DFT results

| Crystal | Case | Functional | Remark | Infrared intensity per cell for polarization perpendicular to the surface [km/mol] |
|---|---|---|---|---|
| a-SiO₂ (4.1 OH/nm²) | band of the O-H stretch of hydrogen-bonded OH bonded to Si (one mode per cell) at the reacting site before the step O-H* + (O)2MoCl3* → (O)3MoCl2* + HCl (earlier: MoCl5 binds at O-H and loses Cl as HCl, then the grafted group loses Cl as HCl to another O-H), lateral cell size 1.5 nm² | r2SCAN+rVV10 | not checked against measurements; one small patch, and a learned potential made the glass; noisy force constants | 15 |